DFT results

- isolated Mo adatom on 2 ML of pseudomorphic Ru on Cu(111): PBEsol (remark: the adatom is partly embedded, or the surface buckles under it; probably depends on the cell's size; the added element's arrangement is assumed) energy change on exchange with a surface atom -0.069 eV